Computed values

[mBEEF] Ti3V2Hf3 [Immm], at 4 GPa: electronic density of states near the Fermi level (within about 0.2 eV) = 1.742 states/eV per atom
[r²SCAN] Ti3VC2N2 [R-3m], on the lattice of Ti3TaC2N2: electronic density of states near the Fermi level (within about 0.2 eV) = 0.441 states/eV per atom
[OFR2] Ni3In2Bi [P6/mmm], +1.5% biaxial strain in the (0001) plane: electronic density of states near the Fermi level (within about 0.2 eV) = 0.727 states/eV per atom, total energy per atom referenced to zero strain = 5.381 meV/atom, direction-averaged in-plane stress σ_ip (positive for tension) = 3.130 GPa
[r²SCAN] TaNbW2 [Pmmm], +3% biaxial strain in the (001) plane, other dimensions held: electronic density of states near the Fermi level (within about 0.2 eV) = 0.796 states/eV per atom, mean Fermi velocity ⟨v_F⟩ = 5.986 10⁵ m/s, total energy per atom referenced to zero strain = 47.16 meV/atom, direction-averaged in-plane stress σ_ip (positive for tension) = 14.26 GPa
[r²SCAN] MnFe3Co [I4mm] (remark: doubtful: the run may have ended in a false, metastable or unconverged electronic or spin state): electronic density of states near the Fermi level (within about 0.2 eV) = 0.431 states/eV per atom, DOS spin polarization near E_F = 35.28 %, largest on-site spin moment = 2.967 μ_B
[PBEsol] Mo3Ru2 [R-3m]: electronic density of states near the Fermi level (within about 0.2 eV) = 0.844 states/eV per atom
[LDA] Mg₂Hf₂C [R3̄m, No. 166], in the Hf₂In₂C lattice: electronic density of states near the Fermi level (within about 0.2 eV) = 0.436 states/eV per atom
[PBEsol] CoSc₄ [I4/m, No. 87]: electronic density of states near the Fermi level (within about 0.2 eV) = 1.215 states/eV per atom
[LDA] Ga₂CuTe₄ [I4̄2m, No. 121], initially I4̄2m: electronic density of states near the Fermi level (within about 0.2 eV) = 0.449 states/eV per atom, relative total energy (Fmm2 phase taken as zero) = -0.44 meV/atom
[rev-vdW-DF2] Pt₃Se₄Te₂ [Cm, No. 8], pressure: 1.5 GPa: electronic density of states near the Fermi level (within about 0.2 eV) = 0.346 states/eV per atom
[LDA] V2NbB4 [Immm], on the lattice of Zr2NbB4: electronic density of states near the Fermi level (within about 0.2 eV) = 0.541 states/eV per atom
[vdW-DF2] Ta₈V [I4/mmm, No. 139], in the VMo₈ lattice: electronic density of states near the Fermi level (within about 0.2 eV) = 1.328 states/eV per atom
[r²SCAN] Mo2Co5Rh [Amm2], +3% biaxial strain in the (010) plane, other dimensions held: electronic density of states near the Fermi level (within about 0.2 eV) = 0.620 states/eV per atom, DOS spin polarization near E_F = 16.03 %, largest on-site spin moment = 1.126 μ_B
[HSE06] Ag₂Au₆Mn [C2/m, No. 12]: electronic density of states near the Fermi level (within about 0.2 eV) = 0.234 states/eV per atom, DOS spin polarization near E_F = 6.33 %, largest on-site spin moment = 4.573 μ_B
[r²SCAN-L] Y4Ir3Au [P4/mmm], at 3 GPa (remark: doubtful): electronic density of states near the Fermi level (within about 0.2 eV) = 0.442 states/eV per atom
[SOGGA] Al₄Co₃Rh [P4/mmm, No. 123], +1.5% axial strain in the [001] direction: electronic density of states near the Fermi level (within about 0.2 eV) = 0.516 states/eV per atom, total energy per atom referenced to zero strain = 1.953 meV/atom, uniaxial normal stress (compression negative) = 3.476 GPa